Calculated properties

| compound | space group | system | theory | remark | result |
|---|---|---|---|---|---|
| Co | P63/mmc | in biaxial tension in (0001), equal strains in the plane, free along its normal | PBEsol | - | ΔV/V_0 at 0.8% biaxial strain 1.2 %; ΔV/V_0 at 2% biaxial strain 2.9 %; ΔV/V_0 at 4% biaxial strain 5.8 %; ΔV/V_0 at 6% biaxial strain 8.6 %; ΔV/V_0 at 8% biaxial strain 11.3 %; ΔV/V_0 at 10% biaxial strain 13.7 % |
| wurtzite BeO | P63mc | As on O's site, neutral, 1 unpaired electron | HSE06 | its small supercell probably lowers the symmetry; from a small supercell, whose images affect the defect strongly | smallest eigenvalue of the on-site force-constant matrix of As 15.3 eV/Å²; on-site IFC of As (intermediate axis) 27.2 eV/Å²; on-site force constant of As along the stiffest direction 27.9 eV/Å² |
| zinc-blende GaSb | F-43m, cubic | vacancy–H defect pair (V(Ga)–H(i)), charge -2, C3v symmetry, local vibrational mode: the highest of 2, mainly a stretch of Sb-H | r²SCAN | - | harmonic vibrational wavenumber 1913 1/cm; harmonic frequency calculated in the 64-atom host supercell with one k-point 1868 1/cm; harmonic vibrational frequency of the deuterated defect (H → D) 1359 1/cm |
| interstitial metal atom, Sc, in a-SiN:H with hydrogen concentration of 20 at.% | - | most stable site in each amorphous cell, cell-averaged | r²SCAN | not checked against measurements; the glass is a bond-switching model; the guest binds to a flaw of the glass in some cells | transition level ε(1+/3+) measured from the VBM 0.75 eV; transition level ε(0/1+) measured from the VBM 3.01 eV |
| monoclinic HfO2 | P21/c | Y on Hf's site next to interstitial Li, in its lowest form at each charge | HSE06 | not checked against measurements | Ω_rel at q = 0 9.4 Å3; dE_f/dε for biaxial strain in the (001) plane, tension positive, q = 0 -178 meV/%; dE_f/dε (uniaxial stress ∥ [100], tensile ε > 0, q = 0) -82 meV/% |
| anatase TiO2:W (I41/amd) with W_Ti on 6.25% of Ti sites, 1.8×10²¹ cm⁻³ | - | periodically doped with neutral impurities, r2SCAN cell parameters from before doping, excluding SOC | LAK on r²SCAN geometries | the same calculation in HSE06 missed its lab check | m*_opt (undoped host, rigid bands, same electron concentration) 1.51 m0; ħω_p (unscreened, undoped host in the RBA, equal electron density) 1.83 eV |
| HfZrO4 | P21 | Ag on Zr's site, an ordered alloy | r²SCAN | the spin is unsure | unpaired-spin count for q = +1 0.0; unpaired-spin count for q = 0 1; unpaired-spin count for q = -1 0.0; unpaired-spin count for q = -2 1; unpaired-spin count for q = -3 0.0; m_loc(Ag), q = 0, PAW-sphere projection 0.20 μ_B |
| zinc-blende GaP | F-43m | H on P's site, charge +2, H relaxed off the site | HSE06 (partly with r²SCAN force constants) + T-matrix | not checked against measurements; the defect's scattering is probably a little low; a charged defect's resonance can depend on the cell's size; rough, as an atom is too loosely held to be harmonic | ν_res, lowest resonant scattering frequency of phonons, sharp or broad, from phase shifts 2.6 THz |
| slab model of the orthorhombic Pca21 Hf0.5Zr0.5O2 (001) surface (free-standing, 6 cation layers) | - | polarization parallel to c, Hf and Zr on alternate planes, 1×2 cell, 2 × (OH⁻ added at the polarization's positive face, H⁺ added at its negative face), 1 Ba substituting Hf and 1 O vacancy per 53 Å² cell, dopants in the outermost cation layer at the polarization's positive face | one-shot HSE06 on r²SCAN+rVV10 orbitals and geometries | not checked against measurements; includes a lasting rearrangement of the host; sensitive to the arrangement of H; the k-mesh can miss a band edge | ionization potential of the positively poled surface 7.52 eV; VBM depth below the vacuum level of the negative polar face 6.31 eV; P+ surface electron affinity 2.52 eV; E_vac − E_CBM at the negative polar face 1.32 eV; computed E_g (counting any surface states) 5.00 eV |
| beta-Si3N4 | P63/m | Se on N's site, charge +2, spin 1/2, on the N site with 3 Si at a mean 1.73 Å, about C3h symmetry, nucleus: Si with 4 N at 1.72 to 1.74 Å, 4.4 Å from the atom with the most spin, mean of 6 alike | PBEsol on HSE06 geometries | the isotropic part lacks core polarization | Si-29 contact hyperfine constant 0.42 MHz; ²⁹Si anisotropic hyperfine parameter b (with A∥ = a + 2b) -0.12 MHz |
| amorphous indium gallium zinc oxide (In:Ga:Zn = 3:2:1 in atomic ratio) with interstitial oxygen | - | at a site where it rests at charge 0 as a peroxide ion, with O bonded to Ga at 1.89 Å, Ga at 2.06 Å, and O bonded to Ga at 2.08 Å, In at 2.15 Å, In at 2.34 Å | r²SCAN | a learned potential made the glass; not checked against measurements, and a related check on crystals missed; the RPA puts such levels lower in energy; one site in one model | transition level ε(2-/0) measured down from the CBM 0.77 eV |
| θ-Al2O3 | C2/m, monoclinic | Hf–Si defect pair (Hf(Al)–Si(Al)), charge -2, Cs symmetry, atom: the defect's Si, with 4 O as neighbours | r²SCAN | - | largest principal self-force constant with all other atoms frozen 28.4 eV/Å²; middle eigenvalue of the on-site force-constant matrix with all other atoms held fixed 24.0 eV/Å²; self-force constant along the softest principal axis with the rest of the lattice frozen 22.9 eV/Å² |
| amorphous In-Ga-Zn oxide (In:Ga:Zn = 10:1:1) | - | O atom (neighbours Zn at 1.86 Å (which has 3 O), In at 2.12 Å (4 O), In at 2.15 Å (6 O); 2.6 Å from the defect) at an O vacancy with one H 2.6 Å away (charge -1; as H on metal; the missing O was bonded to 3 In; the metals nearest to the vacant site are In at 1.9 Å, In at 2.2 Å, In at 2.3 Å, In at 2.9 Å and Zn at 3.2 Å) | HSE06 ΔSCF on r²SCAN geometries | not checked against measurements; a learned potential made the glass; it may ionize in a larger cell; metals trap two of the electrons, and in HSE06 such forms are almost never as stable as charge +1; without the cell's charged background, about 0.2 eV higher per unit of positive charge | O 1s chemical shift in binding energy, referenced to the average of all O sites in the defect-free film -0.71 eV |
| the reaction SiCH3* → CH3* + Si* on Sc/Si-terminated ScSi(010) (axes c < a < b) | - | - | harmonic transition-state theory on RPBE//rev-vdW-DF2 | - | lg(k_fwd/s⁻¹) at 200 °C 9.3; lg(k_fwd/s⁻¹) at 300 °C 10.1; lg(k_fwd/s⁻¹) at 400 °C 10.7; log10 of the backward rate constant in site⁻¹ s⁻¹ at 300 °C and unit coverages 5.3 |
| amorphous In-Ga oxide (In:Ga = 1:1) | - | O atom (bonded to 1 In and 3 Ga; 2.39 Å from the defect) at an O vacancy with one H 3.0 Å away (charge +1; as H on metal; the missing O was bonded to 2 In and 2 Ga; the metals nearest to the vacant site are In at 2.2 Å, Ga at 2.4 Å, Ga at 2.4 Å, In at 2.8 Å and Ga at 3.4 Å) | r²SCAN | such values missed their lab check; a learned potential made the glass; the sign means little, as η is near 1 | electric quadrupole coupling constant C_Q of the O-17 nucleus 4.60 MHz; electric field gradient asymmetry parameter 0.96 |
| the aqueous reaction H2O2 + Sc(OH)2(NHScF2(H2O))(H2O) → ScF2(OOH)(H2O) + Sc(OH)2(NH2)(H2O) | - | undissociated molecules at 1 mol/L in pure water, no explicit solvent | LC-ωPBE-D3(BJ)/SMD//B3LYP-D4 | checked against only a few measurements | reaction Gibbs energy Δ_rG at 25 °C -57.2 kJ/mol |
| c-BAs | - | H interstitial defect, charge state 0, C_3v symmetry | RPBE at r²SCAN's lattice | - | defect bond length d_H-B from a single-k-point calculation in the 64-site supercell 1.209 Å |
| reaction CH3OH* → CH3* + OH* on Ru(0001) precovered with 1.9 (MeCp) per nm² | - | 1.59 nm² surface supercell | RPBE//rev-vdW-DF2 | - | E_a from the adsorbed reactant 1.59 eV; reverse barrier referenced to the products adsorbed separately 2.15 eV; TS energy vs. gas-phase reactant 1.66 eV |
| Ta(CH3)3Cl2 adsorbed on Ta-precovered (17.9 nm⁻²) Al-terminated Al3Ta(110) | - | 1.4 nm² surface supercell | r²SCAN+rVV10//rev-vdW-DF2 | the same calculation in rev-vdW-DF2 missed its lab check on clean surfaces; it may split as it lands; it binds differently on the clean surface | adsorption energy difference from the bare surface (positive if weaker) -5.74 eV |
| thermal ALD of MoSi2 on Si-terminated hexagonal MoSi2(10-11) from MoF5, then Si3H8 | - | doses: 10 Pa for 2 s then 100 Pa for 10 s, with 5 s purges | a mean-field microkinetic model on RPBE//rev-vdW-DF2 (worse than guessing on published processes) | this model missed its lab check; some by-products' volatility is assumed; saturation is unsure, as dense layers rebuild the surface; no growth of MoSi2; that may be false, as this functional puts deposition too far uphill | net growth per cycle of molybdenum at a deposition temperature of 400 °C 0.070 atoms/nm²; net growth per cycle of silicon at a deposition temperature of 400 °C 0.00 atoms/nm² |
| cubic TaC | - | Cu replacing Ta | PBEsol | not checked against measurements | change in defect formation energy at -1.5% volumetric strain under hydrostatic deformation -27 meV; change in defect formation energy at +1.5% volumetric strain under hydrostatic deformation 15 meV; formation energy shift under -2% in-plane biaxial strain on (001) -172 meV; formation energy shift under +2% in-plane biaxial strain on (001) -60 meV; ΔE_f at -1% strain under uniaxial stress along [100] -30 meV; ΔE_f at +1% strain under uniaxial stress along [100] -8 meV |
| BPSG (Si28B6P4O75 model, Si:B:P = 14:3:2) | - | reaction P-O + HBr → P-Br + H-O of one molecule with one P-O bond, one representative site: d(P–O) = 1.58 Å, ∠P–O–B = 140°, attacked P neighbors 4 O, leaving O neighbors 1 B + 1 P | rev-vdW-DF2 on r²SCAN+rVV10 geometries | the same calculation in r2SCAN+rVV10 missed its lab check on reaction energies; the glass is a bond-switching model; other bonds change too | ΔE_rxn (vs. free molecule + empty glass, negative = favourable) 0.59 eV |
| Mg at the Σ7 (321)[-111] symmetric tilt grain boundary in fcc Cu | - | substituting for Cu, 1.05 solute atoms per nm² | LAK + Landauer transport | the same calculation in r2SCAN missed its lab check on pure metals' clean boundaries; may not be converged | segregation-induced change in GB specific resistance -0.017 fΩ m²; Sharvin-corrected specific resistance 0.145 fΩ m²; electron reflection coefficient R (mean) 14.2 %; G/A (Landauer) 0.9799 ×10¹⁵ S/m² |
| 3C-SiC | F-43m, cubic | Br replacing C, charge state +1 | r²SCAN + T-matrix | not checked against measurements; the defect's scattering is probably a little low; a charged defect's resonance can depend on the cell's size | ν_res, lowest resonant scattering frequency of phonons, sharp or broad, from phase shifts 4.4 THz |
| (101) face of α-cristobalite (SiO2) bearing 4.9 single silanols (≡Si–OH) per square nanometre | - | reaction O-Zr(C5H5)(OH)2* + H2O → O-Zr(OH)3* + CpH (co-reactant's ligand exchange; following O-H* + ZrCp(NMe2)3 → O-Zr(C5H5)(NMe2)2* + HNMe2 and then O-Zr(C5H5)(NMe2)2* + H2O → O-Zr(C5H5)(NMe2)(OH)* + HNMe2 and then O-Zr(C5H5)(NMe2)(OH)* + H2O → O-Zr(C5H5)(OH)2* + HNMe2; the grafted Zr is bonded to one O of the surface), 1.63 nm² surface cell | r²SCAN+rVV10 | not checked against measurements | binding energy of the reactant to the surface (negative if bound) -0.83 eV; energy of reaction ΔE_r (reactants and products both separated) 0.34 eV; energy of reaction ΔE_r at the most favourable site studied (reactants and products both separated) 0.28 eV; ΔE (separated reactants → adsorbed products, before desorption) -0.25 eV; energy of desorption of the volatile reaction product 0.59 eV |
| interstitial O at the interface between SiO2 and Si0.5Ge0.5(001) strained to the Si lattice | - | 8.6 Å into the Si0.5Ge0.5 from interface 1, bonded to 2 Si at charge 0, Fermi level at the VBM of Si0.5Ge0.5, against O2 molecules | HISS | one site in one model; not converged with the cell's size; not checked against measurements | defect formation energy E_f for q = 0 -3.10 eV |
| hydrogen loss from adsorbed CH2CN (CH2CN* → CHCN* + H*) on the Ni/Si-terminated NiSi(010) slab with bulk axes b < a < c | - | - | harmonic transition-state theory on RPBE//rev-vdW-DF2 | - | lg(k_fwd/s⁻¹) at 200 °C 3.3; lg(k_fwd/s⁻¹) at 300 °C 5.2; lg(k_fwd/s⁻¹) at 400 °C 6.5; log10 of the backward rate constant in site⁻¹ s⁻¹ at 300 °C and unit coverages 6.5 |
| amorphous Ga-Zn-O with Ga:Zn = 1:2 | - | O atom (bonded to 2 Ga and 1 Zn; 3.10 Å from the defect) at an O vacancy with one H 3.9 Å away (charge -1; as H on metal; the missing O was bonded to 4 Zn; the metals nearest to the vacant site are Zn at 1.6 Å, Zn at 1.8 Å, Zn at 1.9 Å, Zn at 2.1 Å and Zn at 2.9 Å) | r²SCAN | not checked against measurements; a learned potential made the glass; it may ionize in a larger cell; metals trap two of the electrons, and in HSE06 such forms are almost never as stable as charge +1; without the cell's charged background, about 0.2 eV higher per unit of positive charge; with the core hole its sign may differ | O 1s binding energy shift without final-state effects, relative to the O average in the defect-free film -0.43 eV; O 1s binding energy shift without final-state effects, relative to the same atom in the absence of the defect 0.00 eV |
| •N≡Ga2Al dangling bond with an added H, near the interface of Si3N4 on polar-face Al0.25Ga0.75N | - | interface 2 (Si3N4 on N-polar Al0.25Ga0.75N(000-1)), 1.0 Å into the Al0.25Ga0.75N | HISS | one site in one model; a nearby site is lower; a lower state of another sort isn't counted; a lower structure may be missing; a form with H as a separate proton is probably lower; not checked against measurements | dissociation energy for release of a free H atom, defect charge q = 0 in both initial and final states 4.34 eV |
| aqueous cleavage of the Si-Si bond of Si(OH)F-Si on an edge of a ten-atom cage cut from silicon and capped with H, as on a (100) face (a cluster model of silicon) by acid hydrolysis with H3O⁺ | - | 3 added explicit waters, c(etchant) = 1 mol/L, along the associative path | ωB97M-V/SMD//B3LYP-D4 | this method missed its lab check; probably too high, as the hydronium must stay beside the bond | electronic energy of the entrance-channel complex relative to the separated-reactant asymptote -37.4 kJ/mol; electronic energy of the first transition state (Si-O bond formation) relative to the separated reactants 0.4 kJ/mol; electronic energy of formation of the first intermediate (adduct) from the isolated reactants -10.7 kJ/mol; electronic energy change from the isolated reactants to transition state 2 (hydrogen transfer) 24.2 kJ/mol; electronic energy of the second reaction intermediate (adduct) measured from the reactants at infinite separation 23.6 kJ/mol; electronic energy of the third transition state relative to the separated reactants (Si-Si breaks) 48.3 kJ/mol |
| bromine-modified silicon (100) (starting surface: clean, p(2×2) asymmetric dimers, amount added: 5.1 atoms/nm²) | - | recoil ejection of SiBr from the surface, SiBr with 3 Si-Si bonds to the surface given a translational kick straight out along the normal, its Si starting 2.10 Å under the highest atom, in a 1.18 nm² cell at 0 K | r²SCAN | Bader's method divides the host's own bonds unreliably | QTAIM charge of the kicked Si atom prior to the kick 0.66 e; average Bader charge on the bonded Si neighbours prior to recoil 0.18 e |
| the gas-phase oxidative addition Mo(EtCp)2 + NH3 → MoH(EtCp)2(NH2) | - | - | transition-state theory with Eckart tunneling on ωB97M-V//ωB97X-D3(BJ) | this method missed its lab check on rates; needs a change of spin, so may be far slower; another path, which needs no crossing of spins, may set the rate; may be far slower at low pressure | common logarithm of the limiting high-pressure second-order rate constant in cm³/(molecule·s) at 100 °C via the singlet pathway -25.6; common logarithm of the limiting high-pressure second-order rate constant in cm³/(molecule·s) at 200 °C via the singlet pathway -23.4; common logarithm of the limiting high-pressure second-order rate constant in cm³/(molecule·s) at 300 °C via the singlet pathway -21.9; common logarithm of the limiting high-pressure second-order rate constant in cm³/(molecule·s) at 400 °C via the singlet pathway -20.7 |